DFT results

a free-standing (010) film of 6 cation layers cut from monoclinic (P21/c) Hf0.5Zr0.5O2, Hf and Zr in alternate planes, with 1 × (3 O replaced by 2 N) on each face per 27 Å² cell; r2SCAN+rVV10 (remark: not checked against measurements; the k-mesh can miss a band edge); electron affinity (from the bulk band edge, face with the higher vacuum level): 1.97 eV
isolated slab with 8 metal-atom layers built from bulk P42/nmc HfO2 in the (100) orientation, Miller indices referred to a 3.6 × 3.6 × 5.2 Å cell, NH substituted for O, 1 per 37 Å² surface cell on each side; r2SCAN+rVV10 (remark: not checked against measurements; it may have no barrier to the lower form; sensitive to the arrangement of H; only metastable; the k-mesh can miss a band edge); electron affinity (from the bulk band edge, mean of both faces): 1.36 eV
free-standing (110)-cut membrane of rutile-structured TiO2 (P42/mnm) comprising 6 cationic layers, 2×1 cell, bare, doped with 1 N for O and 1 F for O per 38 Å² cell, dopants in the middle layers; one-shot HSE06 on r2SCAN+rVV10 orbitals and geometries (remark: not checked against measurements; one-shot gaps come out too wide in this compound; the k-mesh can miss a band edge); electron affinity (face with the higher vacuum level): 4.49 eV; electron affinity (face with the lower vacuum level): 4.35 eV; theoretical band gap (counting any surface states): 3.68 eV